First-principles data

HSE06 gives a (0001) slab of Fe₂Co₂Ge (about 12 Å thick, orientation given in the ordered crystal's axes, with nickel in place of the outermost iron) a magnetic moment of 1.60 Bohr magnetons per atom.
HISS predicts that Mn₂Ga₃(1 0 0) (P4/m) (film 9.0 angstroms in thickness) has a magnetic moment of 1.57 Bohr magnetons per atom.
r²SCAN predicts that HoB₁₂ (Fm-3m) has a magnetic moment of 0.30 Bohr magnetons per atom.
vdW-DF-cx predicts that RbMnSe₂(1 0 0) (I-4m2) (film 7.9 angstroms in thickness) has a magnetic moment of 1.00 Bohr magnetons per atom.
PBEsol gives Fe₉Se₂S₆ (I4/mmm) a magnetic moment of 0.49 Bohr magnetons per atom.
r²SCAN predicts that the (11-20) surface of FeCo3 (R-3m) (4.9 Å film) has a magnetic moment of 2.14 Bohr magnetons per atom.
r²SCAN predicts that Ru2Co5 (R-3m) has a magnetic moment of 1.42 Bohr magnetons per atom.
r2SCAN+rVV10 predicts that ZrMnGe₂(1 0 1) (P4/nmm) (film 10.4 angstroms in thickness) has a magnetic moment of 0.89 Bohr magnetons per atom.
PBEsol predicts that a (0001) film of Ta2Nb5 (about 13 Å thick ({111} on the underlying cubic axes), with V for the outermost Ta) has a magnetic moment of 0.02 Bohr magnetons per atom.
r2SCAN+rVV10 predicts that L12 CrNi₃ has a magnetic moment of 0.55 Bohr magnetons per atom.
rev-vdW-DF2 predicts that CrCo₃ (Pm-3m) has a magnetic moment of 0.01 Bohr magnetons per atom.
PBEsol predicts that Co3NiAg2Al15 (Cm) has a magnetic moment of 0.07 Bohr magnetons per atom.